Simulation summary

| Compound | System | Functional | Remark | Result |
|---|---|---|---|---|
| *MoO(OH)Br$_2$ → *MoO$_2$Br$_2$ + *H over Mo(321) | - | r2SCAN+rVV10//rev-vdW-DF2 | this method puts whole depositions too far uphill | reaction energy (each species adsorbed separately) -1.13 eV |
| reaction CH$_2$CH* + O* → CH$_2$C* + OH* on the Ru(0001) surface | - | optB88-vdW//rev-vdW-DF2 | not checked against measurements | reaction energy (each species adsorbed separately) 0.20 eV |
| reaction Ti(CH3CH(CH3)O)4(NH2)* + H* → Ti(CH3CH(CH3)O)3(NH2)* + CH3CH(CH3)OH* on N/Ti-terminated TiN(100) | - | RPBE//rev-vdW-DF2 | this method puts whole depositions too far uphill | reaction energy (each species adsorbed separately) 0.07 eV |
| elementary step CCHCHC(C)CHC* + * → CCHCHCC* + CHC* on Rh(211) | - | r2SCAN+rVV10//rev-vdW-DF2 | not checked against measurements; the slab's lower magnetic state isn't used | reaction energy (each species adsorbed separately) -0.55 eV |
| OSiO* → SiO* + O* on Al/Ni-terminated NiAl(110) | - | optB88-vdW//rev-vdW-DF2 | not checked against measurements | reaction energy (each species adsorbed separately) 0.69 eV |
| bare Cu(111) | reaction C2H3O2* → C2H3O* + O* at a full inhibitor layer of acetic acid (bound by AcOH → C2H3O2* + ½ H2; 6.7 per nm²), 1.48 nm² cell | r2SCAN+rVV10 | this method missed its lab check on layers' densities and losses; the products may lie far above their lowest places | reaction energy (to the adsorbed products) 2.23 eV |
| bare cubic TaN(100), distorted | reaction H2 → H* + H* (with one H going to the surface's N), slab cell with a surface area of 1.54 nm² | RPBE//r2SCAN+rVV10 | not checked against measurements; a structure isn't fully relaxed; its electronic state is in doubt; the ideal slab's distortion is peculiar to this cell | reaction energy (from the separated reactants to the adsorbed products) -0.17 eV |
| RuF5* + SiH3* → RuF4* + SiH3F* on Ru/Si-terminated RuSi(110) (CsCl-type) | - | rev-vdW-DF2 | this method puts whole depositions too far uphill | reaction energy (each species adsorbed separately) -1.38 eV |
| CCC(ads) → C2(ads) + C(ads) on Si-terminated CoSi$_2$(111) | - | optB88-vdW//rev-vdW-DF2 | not checked against measurements; the surface itself rearranges | reaction energy (each species adsorbed separately) 0.45 eV |
| H atom transfer from adsorbed HCHO to the Al-terminated Al$_3$Ti(110) surface, leaving HCO* | - | rev-vdW-DF2 | not checked against measurements | reaction energy (each species adsorbed separately) 0.47 eV |
| a-Al$_2$O$_3$ with a surface OH coverage of 7.2 per nm² | reaction O-[C4H12NSi]* + MoCp2H2 → O-MoH(C5H5)2* + [C4H12NSi]H (MoCp2H2 = bis(cyclopentadienyl)dihydridomolybdenum) at a full inhibitor layer of bis(dimethylamino)dimethylsilane (bound by SiMe2(NMe2)2 + H* → SiC4H12N* + C2H7N; 1.8 per nm²), slab cell with a surface area of 1.11 nm² | optB88-vdW//r2SCAN+rVV10 | not checked against measurements; one patch of a glass that a learned potential made; the slab has a lower form | reaction energy (from the separated reactants to the adsorbed products) 1.06 eV |
| elementary step AlH(CH$_3$)Cl* + * → AlHCl* + CH$_3$* on Al-terminated Al$_3$Ta(110) | - | r2SCAN+rVV10//rev-vdW-DF2 | this method puts whole depositions too far uphill | reaction energy (each species adsorbed separately) 0.79 eV |
| otherwise H-covered Si(110) | reaction SiH3* + H* → SiH2* + H2(g) (elimination from an adsorbed fragment; the group's H leaves with the other site's H) at two bonded surface atoms (Si-SiH3 and Si-H), 1.25 nm² cell | rev-vdW-DF2//r2SCAN+rVV10 | not checked against measurements; the path's product lies well above the lowest | reaction energy (to the separated products) 2.23 eV; reaction energy (to the adsorbed products, before desorption) 2.16 eV; desorption energy of the gaseous product 0.07 eV |
| amorphous MoO3 with 4.1 OH per nm² (a model of molybdenum's native oxide) | reaction O-[C3H9Si]* + HfCl4 → O-HfCl3* + [C3H9Si]Cl at a full inhibitor layer of (dimethylamino)trimethylsilane (bound by SiMe3(NMe2) + H* → SiC3H9* + C2H7N; 2.7 per nm²), 1.46 nm² cell | r2SCAN+rVV10 | not checked against measurements; one patch of a glass that a learned potential made | reaction energy (from the separated reactants to the adsorbed products) 0.45 eV; reaction energy (from the separated reactants to the separated products) 0.12 eV |
| surface reaction Ir(cyclo[C(CH$_2$)CHCHCHCH])(cod)(ads) → Ir(cod)(ads) + cyclo[C(CH$_2$)CHCHCHCH](ads) on Ir(211) | cod: 1,5-cyclooctadiene | optB88-vdW//rev-vdW-DF2 | this method puts whole depositions too far uphill | reaction energy (each species adsorbed separately) -1.15 eV |
| SiBrI$_2$_ad → SiI$_2$_ad + Br_ad on TiSi$_2$(021) (C49 phase, Si termination, axes b > c > a) | - | RPBE//rev-vdW-DF2 | not checked against measurements; the surface itself rearranges; an adsorbate has partly split | reaction energy (each species adsorbed separately) -0.69 eV |
| hydrogen-containing amorphous carbon (36 at.% H, cell formula C$_{96}$H$_{54}$) | reaction C=C + HF → C(F)-CH of one molecule with one C=C bond, at one 1.37 Å bond picked for a low product, with the attacked C bonded to 1 H and 2 C, and the double bond's other C to 3 C at angles of 108° and 127° to the bond | rev-vdW-DF2 on r2SCAN+rVV10 geometries | the same calculation in r2SCAN+rVV10 missed its lab check on reaction energies; the glass is a bond-switching model | reaction energy (from the free gas and the empty glass, negative if favourable) -1.16 eV |
| CH$_2$NC* → CHNC* + H* on the Sc/Si-terminated ScSi(010) surface (lattice constants c < a < b) | - | rev-vdW-DF2 | not checked against measurements; the program warned about an electronic state | reaction energy (each species adsorbed separately) 0.32 eV |
| the reaction Co(tmeda)Cl2* + AlH3* → Co(tmeda)Cl* + AlH3Cl* on Al/Co-terminated CoAl(110) | tmeda: tetramethylethylenediamine | rev-vdW-DF2 | this method puts whole depositions too far uphill | reaction energy (each species adsorbed separately) -0.78 eV |
| the reaction CH2NH2* → CH2NH* + H* on Ni/Si-terminated NiSi(111) | - | optB88-vdW//rev-vdW-DF2 | not checked against measurements | reaction energy (each species adsorbed separately) -0.60 eV |
| amorphous SiO2 with 4.1 OH per nm² | reaction O-H* + Hf(NMe2)4 → O-Hf(NMe2)3* + HNMe2 (Hf(NMe2)4 = tetrakis(dimethylamido)hafnium) at a full inhibitor layer of butylphosphonic acid (bound by BuPO3H2 + OH* → PC4H10O3* + H2O; 3.4 per nm²), less one molecule per cell,, 1.45 nm² cell | ωB97M-V//r2SCAN+rVV10 | not checked against measurements; one patch of a glass that a learned potential made; the separated products may be too high; the slab has a lower form | reaction energy (from the separated reactants to the separated products) -1.21 eV |
| the reaction RhF6* + H* → RhF5* + HF* on Al/Rh-terminated RhAl(110) | - | RPBE//rev-vdW-DF2 | this method puts whole depositions too far uphill | reaction energy (each species adsorbed separately) -2.39 eV |
| PtSi(011) surface step from Pt(CH$_2$CHCH$_2$)$_2$* + H* to Pt(CH$_2$CHCH$_2$)* + CH$_3$CHCH$_2$* (terminating layer Si, crystal axes b < a < c) | - | r2SCAN+rVV10//rev-vdW-DF2 | this method puts whole depositions too far uphill | reaction energy (each species adsorbed separately) -0.05 eV |
| the reaction MoO2(NH)Br2* → MoO2(HBr)NBr* on Mo/N-terminated β-Mo2N(001) | - | RPBE//rev-vdW-DF2 | this method puts whole depositions too far uphill | reaction energy (each species adsorbed separately) 1.31 eV |